compound & space group & functional & result \\
\hline
Na₄Ag₂BiAs & Amm2 & HSE06 hybrid DFT & calculated band gap 1.03 eV \\
MgSc₂NbN₄ & P2/m & r2SCAN meta-GGA & Nb–N nearest-neighbor distance 2.13 Å; Mg–N nearest-neighbor distance 2.20 Å; Sc–N nearest-neighbor distance 2.20 Å \\